First-principles data

Ba3Sr4 (I4/mmm) was studied in vdW-DF3-opt1, where its density of electronic states g(E) within roughly 0.2 eV on either side of the Fermi level equals 1.364 states/eV per atom.
tetragonal TiPd (P4/mmm, #123) was studied in r²SCAN+rVV10, where its density of electronic states g(E) within roughly 0.2 eV on either side of the Fermi level equals 1.091 states/eV per atom and its mean Fermi speed equals 3.926 10⁵ m/s.
A (110) slab of tetragonal HfTiAuCu (P4mm, #99) (4.6 Å film) was studied in HSE (remark: doubtful), where its density of electronic states g(E) within roughly 0.2 eV on either side of the Fermi level equals 0.644 states/eV per atom.
A (110) slab of cubic USb (Pm-3m, #221) (10.4 Å film) was studied in HSE, where its density of electronic states g(E) within roughly 0.2 eV on either side of the Fermi level equals 0.259 states/eV per atom, its spin polarization near EF equals 37.11 % and its maximum site-projected spin moment equals 2.738 μ_B.
Within GGA-PBEsol, the (11-20) surface of Mg4Pd2GaAl (P-6m2) (8.8 Å film) (remark: doubtful) is found to have a density of electronic states g(E) within roughly 0.2 eV on either side of the Fermi level of 0.523 states/eV per atom.
A (110) slab of tetragonal LaTa2Fe3 (P4/mmm, #123) (8.6 Å film) was studied in AM05, where its density of electronic states g(E) within roughly 0.2 eV on either side of the Fermi level equals 1.324 states/eV per atom, its spin polarization near EF equals -44.02 % and its maximum site-projected spin moment equals 1.675 μ_B.
tetragonal Ni6SbTe2 (I4mm, #107) was studied in GGA-PBEsol, where its density of electronic states g(E) within roughly 0.2 eV on either side of the Fermi level equals 0.712 states/eV per atom.
A (100) slab of tetragonal BaAu2Ga2 (I4/mmm, #139) (9.1 Å film) was studied in GGA-PBEsol, where its density of electronic states g(E) within roughly 0.2 eV on either side of the Fermi level equals 0.711 states/eV per atom.
A (100) slab of tetragonal MgZr2In (I4/mmm, #139) (6.5 Å film) was studied in HSE, where its density of electronic states g(E) within roughly 0.2 eV on either side of the Fermi level equals 0.948 states/eV per atom.
A (100) slab of tetragonal CaPtZnAl2 (I4mm, #107) (6.2 Å film) was studied in LDA, where its density of electronic states g(E) within roughly 0.2 eV on either side of the Fermi level equals 0.506 states/eV per atom.
Within GGA-PBEsol, a (100) slab of monoclinic Mn4GaAl5 (C2/m, #12) (17.7 Å film) is found to have a density of electronic states g(E) within roughly 0.2 eV on either side of the Fermi level of 0.705 states/eV per atom, a spin polarization near EF of -16.63 % and a maximum site-projected spin moment of 2.986 μ_B.
A (11-20) slab of rhombohedral Hf6SnC (R-3, #148) (8.5 Å film) was studied in GGA-PBEsol, where its density of electronic states g(E) within roughly 0.2 eV on either side of the Fermi level equals 0.946 states/eV per atom.